HSE06 run on Pd2Al intermetallic (I4/mmm, #139), (100)-oriented surface, 13.2 Å thick finished: work function = 4.27 eV